| compound | system | theory | remark | ω_harm [1/cm] |
|---|---|---|---|---|
| amorphous SiO2 with 4.1 OH per nm² | band of the Si-O stretch of OH bonded to Si (mixed with the motion of the slab's own bonds; the lower in wavenumber of 2 such; one mode per cell) at the reacting site before the step O-H* + Si2Cl6 → O-Si(SiCl3)Cl2* + HCl (SiCl3 = trichlorosilyl), 1.5 nm² cell | PBEsol | such values missed their lab check in r2SCAN+rVV10; one small patch, and a learned potential made the glass; less sure, as it couples to atoms that were held | 899 |